crystal; case; method; remark; log10 of the rate constant (s⁻¹) for reaction from the adsorbed state at 300 °C; log10 of the rate constant (s⁻¹) for reaction from the adsorbed state at 400 °C
α-cristobalite SiO2(101) with 4.9 single silanols per nm²; "reaction O-SiH3* + AcOH → O-SiH2(OAc)* + H2 (co-reactant's ligand exchange; following O-H* + SiH3(NiPr2) → O-SiH3* + HNiPr2; the grafted Si is bonded to one O of the surface), 1.63 nm² cell"; transition-state theory on HSE06-D3(BJ)//r2SCAN+rVV10; r2SCAN+rVV10 missed its lab check on barriers; 1.6; 3.0